First-principles data

monoclinic Pd3W4Se4S10 (space group C2) | optB86b-vdW | heat of formation -0.6 eV atom⁻¹